DFT results

Crystal; System; Functional; Remark; Result
Ti(OMe)4 adsorbed on hydroxylated monoclinic ZrO2(-111), with 4.5 bridging OH per nm²; intact molecule, surface coverage 0.75 nm^-2; ωB97M-V//r2SCAN+rVV10; "not checked against measurements; counts from the monomer, though the vapour can be largely dimers; a bond of the surface opens"; ΔE_ads (negative means binding) -3.65 eV
HNEt2 adsorbed on amorphous SiO2 with 4.1 OH per nm²; intact molecule, surface coverage 0.69 nm^-2; ωB97M-V//r2SCAN+rVV10; "the same calculation in r2SCAN+rVV10 missed its lab check; one small patch, and a learned potential made the glass; the surface is metastable, as it has a lower form; at best metastable, as a reacted form is lower in r2SCAN+rVV10"; ΔE_ads (negative means binding) -1.03 eV
TiF4 on clean RuAl(110); intact molecule, surface coverage 1.00 nm^-2; rev-vdW-DF2; the same calculation in r2SCAN+rVV10 missed its lab check; ΔE_ads (negative means binding) -1.33 eV
Co(EtCp)2 adsorbed on Al/Co-terminated CoAl(110); -; RPBE//rev-vdW-DF2; the same calculation in rev-vdW-DF2 missed its lab check; "binding energy to the surface (negative if bound) 0.12 eV; formation energy E_f with respect to solid cobalt and gaseous CH4 and H2 16.68 eV"
SiF4 adspecies on the Si termination of tetragonal MoSi2(112); -; RPBE//rev-vdW-DF2; the same calculation in rev-vdW-DF2 missed its lab check; "binding energy to the surface (negative if bound) 0.08 eV; energy of formation from HF(g), SiH4(g) and H2(g) -4.56 eV"
aniline adsorbed on bare bixbyite Y2O3(111); coverage 0.52 per nm², intact; rev-vdW-DF2//r2SCAN+rVV10; -; ΔE_ads (negative means binding) -1.58 eV
MoF6 on the clean rutile SnO2(110) surface; intact molecule, surface coverage 0.78 nm^-2; rev-vdW-DF2//r2SCAN+rVV10; "not checked against measurements; the gap nearly closes, so it's sensitive to the cell and method; depends on the slab's thickness; at best metastable, as a reacted form is lower in r2SCAN+rVV10"; ΔE_ads (negative means binding) -0.68 eV
atomic F adsorbed on Mo(110) precovered with 10.7 O per nm²; 1.12 nm² cell; optB88-vdW//rev-vdW-DF2; "the same calculation in rev-vdW-DF2 missed its lab check on clean surfaces; the layer has a lower arrangement that the search missed"; "binding energy to the surface (negative if bound) -4.98 eV; ΔE_ads relative to the clean surface (positive = weaker adsorption) 0.20 eV"
adsorption system of RuO4 on hydroxylated Al2O3(0001) (α phase), 15.3 bridging OH nm^-2; intact molecule, surface coverage 0.73 nm^-2; HSE06-D3//r2SCAN+rVV10; "not checked against measurements; the gap nearly closes, so it's sensitive to the cell and method"; ΔE_ads (negative means binding) -0.63 eV
Mo(CO)6(ads) on freestanding ML-MoS2; intact molecule, surface coverage 0.72 nm^-2; HSE06-D3//r2SCAN+rVV10; not checked against measurements; ΔE_ads (negative means binding) -0.58 eV
RhCl(CO)2 on NH-precovered Rh(111) (6.0 NH/nm²); surface cell area 1.01 nm²; optB88-vdW//rev-vdW-DF2; "the same calculation in rev-vdW-DF2 missed its lab check on clean surfaces; the layer rearranges into a higher form than its reference, and a lower one may exist"; "binding energy to the surface (negative if bound) -3.15 eV; ΔE_ads relative to the clean surface (positive = weaker adsorption) 0.38 eV"
Ru(0001) with adsorbed CH3NC(CH3)NCH2; -; RPBE//rev-vdW-DF2; the same calculation in rev-vdW-DF2 missed its lab check; "binding energy to the surface (negative if bound) -1.74 eV; energy of formation from CH4(g), NH3(g) and H2(g) 5.04 eV"
phenol adsorbed on Si0.5Ge0.5(100)-(2×1), with one H on each dimer atom; intact molecule, surface coverage 0.82 nm^-2; HSE06-D3//r2SCAN+rVV10; "not checked against measurements; one random arrangement of the alloy"; ΔE_ads (negative means binding) -0.47 eV
MoBr4 adsorbed on Mo/N-terminated β-Mo2N(001); -; RPBE//rev-vdW-DF2; the same calculation in rev-vdW-DF2 missed its lab check; "binding energy to the surface (negative if bound) -3.95 eV; formation energy E_f with respect to solid molybdenum and gaseous HBr and H2 -4.99 eV"
HfCp2Me2 adsorbed on Si(100)-(2×1), with one Cl on each dimer atom; intact molecule, surface coverage 0.85 nm^-2; r2SCAN+rVV10; "not checked against measurements; at best metastable, as a reacted form is lower in r2SCAN+rVV10"; ΔE_ads (negative means binding) -0.52 eV
HCl adsorption on Ge(100)-2×1 with a single Cl on each atom of every dimer; intact molecule, surface coverage 0.78 nm^-2; RPBE-D3//r2SCAN+rVV10; not checked against measurements; ΔE_ads (negative means binding) -0.14 eV